{"formula": "TiN(111) with a full O overlayer on the next-layer N sites, a third of it H-terminated, carrying O-MoOCl3* from MoOCl4 + O-H* → O-MoOCl3* + HCl", "case": "reaction MoOCl3* + H2 → MoHCl3(OH)*, 0.93 nm² cell, gas at 10 Pa", "xc": "transition-state theory on optB88-vdW//r2SCAN+rVV10", "remark": "not checked against measurements; other bonds change too; the precursor's own reaction is doubtful; with estimated vibrations", "log10(k/s⁻¹) from the adsorbed state at 250 °C": -4.4}
{"formula": "Ru(0001) + (2×2)-O_hcp at θ = 1/4", "case": "bis(ethylcyclopentadienyl)ruthenium adsorbed on a full inhibitor layer of butanethiol (bound by BuSH → C4H9S* + ½ H2; 5.7 per nm²), 1.76 nm² cell", "xc": "optB88-vdW//r2SCAN+rVV10", "remark": "not checked against measurements", "ΔE_ads for the molecularly adsorbed state (negative = stable) [eV]": -0.66}
{"formula": "clean Cu(111) surface", "case": "reaction [C6H6N]* + SiH(NMe2)3 → NMe2* + [C6H6N]SiH(NMe2)2 (SiH(NMe2)3 = tris(dimethylamino)silane) at a full inhibitor layer of aniline (bound by aniline → C6H6N* + ½ H2; 5.4 per nm²), 1.48 nm² cell", "xc": "optB88-vdW//r2SCAN+rVV10", "remark": "not checked against measurements; a higher saddle may lie on the way; a surface atom is drawn up, over an unknown barrier; an inhibitor lifts off the surface, over an unknown barrier; from a constrained structure, not a true saddle", "apparent activation energy relative to the separated reactants [eV]": 1.19, "activation barrier relative to the adsorbed state [eV]": 1.81}
{"formula": "a-HfO2 with an OH site density of 6.7 sites/nm²", "case": "reaction [C6H6N]* + Hf(NO3)4 → NO3* + [C6H6N]Hf(NO3)3 at a full inhibitor layer of aniline (bound by aniline + OH* → C6H6N* + H2O; 4.2 per nm²), less one molecule per cell,, 1.19 nm² cell, gas at 10 Pa", "xc": "transition-state theory on HSE06-D3(BJ)//r2SCAN+rVV10", "remark": "not checked against measurements; from a constrained structure, not a true saddle; one patch of a glass that a learned potential made; with estimated vibrations", "log10(k/s⁻¹) from the adsorbed state at 250 °C": -0.2}